Relaxed structures from a DFT study of N2H4 adsorbed on Ru(0001) precovered with 1.3 hfac per nm²

They can include metastable forms and reference structures, such as a clean host or a free molecule. Learned potentials proposed many of the starting structures, and made any amorphous part.

A slab (C10F12H6N2O4Ru100), relaxed in rev-vdW-DF2 with the first 50 atoms held:
134
Lattice="13.5531 0 0 -6.7765 11.7373 0 0 0 25" pbc="T T F"
Ru 0 1.565 6
Ru 2.711 1.565 6
Ru 5.421 1.565 6
Ru 8.132 1.565 6
Ru 10.842 1.565 6
Ru -1.355 3.912 6
Ru 1.355 3.912 6
Ru 4.066 3.912 6
Ru 6.777 3.912 6
Ru 9.487 3.912 6
Ru -2.711 6.26 6
Ru 0 6.26 6
Ru 2.711 6.26 6
Ru 5.421 6.26 6
Ru 8.132 6.26 6
Ru -4.066 8.607 6
Ru -1.355 8.607 6
Ru 1.355 8.607 6
Ru 4.066 8.607 6
Ru 6.776 8.607 6
Ru -5.421 10.955 6
Ru -2.711 10.955 6
Ru 0 10.955 6
Ru 2.711 10.955 6
Ru 5.421 10.955 6
Ru 1.355 0.782 8.138
Ru 4.066 0.782 8.138
Ru 6.777 0.782 8.138
Ru 9.487 0.782 8.138
Ru 12.198 0.782 8.138
Ru 0 3.13 8.138
Ru 2.711 3.13 8.138
Ru 5.421 3.13 8.138
Ru 8.132 3.13 8.138
Ru 10.843 3.13 8.138
Ru -1.355 5.477 8.138
Ru 1.355 5.477 8.138
Ru 4.066 5.477 8.138
Ru 6.777 5.477 8.138
Ru 9.487 5.477 8.138
Ru -2.711 7.825 8.138
Ru 0 7.825 8.138
Ru 2.711 7.825 8.138
Ru 5.421 7.825 8.138
Ru 8.132 7.825 8.138
Ru -4.066 10.172 8.138
Ru -1.355 10.172 8.138
Ru 1.355 10.172 8.138
Ru 4.066 10.172 8.138
Ru 6.777 10.172 8.138
Ru 0.004 1.55 10.272
Ru 2.712 1.559 10.275
Ru 5.418 1.561 10.263
Ru 8.144 1.568 10.268
Ru 10.847 1.563 10.283
Ru -1.356 3.891 10.267
Ru 1.36 3.901 10.264
Ru 4.061 3.918 10.264
Ru 6.771 3.909 10.25
Ru 9.486 3.919 10.267
Ru -2.719 6.263 10.295
Ru 0.015 6.266 10.264
Ru 2.724 6.256 10.3
Ru 5.421 6.263 10.277
Ru 8.13 6.255 10.272
Ru -4.074 8.606 10.286
Ru -1.349 8.618 10.261
Ru 1.365 8.613 10.272
Ru 4.062 8.605 10.291
Ru 6.781 8.606 10.282
Ru 2.717 10.949 10.283
Ru -5.428 10.953 10.28
Ru -2.716 10.955 10.269
Ru 0.009 10.976 10.253
Ru 5.432 10.953 10.285
Ru 1.361 0.777 12.341
Ru 4.064 0.795 12.332
Ru 6.768 0.827 12.323
Ru 9.501 0.764 12.333
Ru 12.2 0.78 12.338
Ru 0.017 3.053 12.309
Ru 2.721 3.109 12.33
Ru 5.388 3.113 12.318
Ru -1.29 5.436 12.316
Ru 4.079 5.45 12.344
Ru 5.388 7.837 12.336
Ru -2.634 7.862 12.332
Ru -4.085 10.191 12.334
Ru 4.107 10.194 12.34
Ru 6.786 10.159 12.338
Ru 8.107 3.093 12.4
Ru 10.845 3.151 12.36
Ru 1.35 5.403 12.367
Ru 6.718 5.465 12.396
Ru 9.545 5.502 12.431
Ru 0.009 7.821 12.358
Ru 2.713 7.799 12.372
Ru 8.172 7.81 12.361
Ru -1.364 10.24 12.375
Ru 1.382 10.235 12.418
O 10.056 4.2 14.1
O 8.636 6.623 14.086
O -1.419 8.05 14.119
O 1.397 7.99 14.09
C 8.821 3.6 14.345
C 7.499 5.862 14.337
C -1.296 9.422 14.337
C 7.609 4.411 14.43
N -0.781 5.447 14.421
C 1.327 9.354 14.366
C 0.033 10.02 14.445
N 0.689 5.417 14.461
H -1.106 6.35 14.82
H -1.184 4.659 14.944
H 1.026 6.315 14.861
H 6.786 3.928 14.962
H 1.01 4.624 15.029
H 0.055 10.979 14.967
F 6.216 7.762 15.075
F 3.607 9.463 15.137
F -3.583 9.618 15.052
F 9.96 1.694 15.231
C 6.618 6.502 15.407
C -2.291 9.896 15.391
C 8.946 2.564 15.455
C 2.31 9.702 15.478
F 7.806 1.851 15.627
F 5.497 5.776 15.646
F -2.209 11.226 15.621
F 2.223 10.986 15.868
F 9.217 3.172 16.644
F 7.289 6.61 16.579
F 2.059 8.926 16.572
F -2.068 9.265 16.575

A slab (C10F12H6N2O4Ru100), relaxed in rev-vdW-DF2 with the first 50 atoms held:
134
Lattice="13.5531 0 0 -6.7765 11.7373 0 0 0 25" pbc="T T F"
Ru 0 1.565 6
Ru 2.711 1.565 6
Ru 5.421 1.565 6
Ru 8.132 1.565 6
Ru 10.842 1.565 6
Ru -1.355 3.912 6
Ru 1.355 3.912 6
Ru 4.066 3.912 6
Ru 6.777 3.912 6
Ru 9.487 3.912 6
Ru -2.711 6.26 6
Ru 0 6.26 6
Ru 2.711 6.26 6
Ru 5.421 6.26 6
Ru 8.132 6.26 6
Ru -4.066 8.607 6
Ru -1.355 8.607 6
Ru 1.355 8.607 6
Ru 4.066 8.607 6
Ru 6.776 8.607 6
Ru -5.421 10.955 6
Ru -2.711 10.955 6
Ru 0 10.955 6
Ru 2.711 10.955 6
Ru 5.421 10.955 6
Ru 1.355 0.782 8.138
Ru 4.066 0.782 8.138
Ru 6.777 0.782 8.138
Ru 9.487 0.782 8.138
Ru 12.198 0.782 8.138
Ru 0 3.13 8.138
Ru 2.711 3.13 8.138
Ru 5.421 3.13 8.138
Ru 8.132 3.13 8.138
Ru 10.843 3.13 8.138
Ru -1.355 5.477 8.138
Ru 1.355 5.477 8.138
Ru 4.066 5.477 8.138
Ru 6.777 5.477 8.138
Ru 9.487 5.477 8.138
Ru -2.711 7.825 8.138
Ru 0 7.825 8.138
Ru 2.711 7.825 8.138
Ru 5.421 7.825 8.138
Ru 8.132 7.825 8.138
Ru -4.066 10.172 8.138
Ru -1.355 10.172 8.138
Ru 1.355 10.172 8.138
Ru 4.066 10.172 8.138
Ru 6.777 10.172 8.138
Ru 8.149 6.261 10.243
Ru 0.001 1.548 10.268
Ru 2.712 1.559 10.275
Ru 5.425 1.556 10.27
Ru 8.135 1.585 10.284
Ru 10.836 1.555 10.283
Ru -1.357 3.899 10.262
Ru 1.359 3.902 10.265
Ru 4.065 3.916 10.269
Ru 6.779 3.9 10.253
Ru 9.48 3.915 10.277
Ru -2.708 6.266 10.295
Ru 0.005 6.259 10.274
Ru 2.718 6.257 10.315
Ru 5.405 6.272 10.258
Ru -4.067 8.607 10.284
Ru -1.356 8.617 10.268
Ru 1.362 8.61 10.275
Ru 4.06 8.607 10.287
Ru 6.776 8.601 10.284
Ru -5.431 10.949 10.281
Ru 5.429 10.948 10.278
Ru -2.72 10.956 10.27
Ru 0.008 10.976 10.258
Ru 2.714 10.957 10.278
Ru 1.353 0.77 12.339
Ru 4.06 0.79 12.329
Ru 6.771 0.818 12.325
Ru 9.488 0.776 12.339
Ru 12.204 0.765 12.334
Ru 0.006 3.051 12.304
Ru 2.68 3.081 12.323
Ru 10.867 3.076 12.326
Ru -1.315 5.418 12.335
Ru 6.764 5.51 12.289
Ru 5.406 7.844 12.335
Ru 8.138 7.835 12.327
Ru -4.093 10.186 12.338
Ru 4.094 10.192 12.339
Ru 6.779 10.152 12.341
Ru 5.361 3.133 12.352
Ru 1.324 5.4 12.366
Ru 4.118 5.412 12.39
Ru 9.484 5.476 12.354
Ru -2.673 7.845 12.354
Ru 0 7.814 12.361
Ru 2.69 7.816 12.364
Ru -1.374 10.247 12.383
Ru 1.38 10.225 12.411
Ru 8.151 3.137 12.526
O 5.068 4.384 14.086
O 1.406 7.99 14.107
O -1.416 8.052 14.116
C 6.364 4.94 14.285
O 9.418 5.19 14.349
C -1.293 9.423 14.341
N -0.787 5.447 14.441
C 1.331 9.356 14.365
C 0.038 10.019 14.444
C 7.358 3.845 14.504
C 8.78 4.021 14.538
N 0.685 5.428 14.469
H -1.115 6.356 14.823
H 1.02 6.329 14.865
H 6.968 2.972 15.042
H 1.013 4.64 15.037
H -1.17 4.672 14.995
H 0.059 10.98 14.962
F 10.879 2.989 15.073
F 5.303 6.92 15.133
F 3.613 9.45 15.121
F -3.567 9.607 15.101
C 6.275 5.989 15.39
C -2.272 9.892 15.413
C 9.566 3.141 15.498
C 2.326 9.739 15.455
F 7.428 6.661 15.578
F -2.192 11.224 15.638
F 9.061 1.909 15.666
F 2.272 11.049 15.768
F 5.942 5.417 16.581
F 2.06 9.036 16.591
F -2.02 9.266 16.594
F 9.648 3.725 16.717
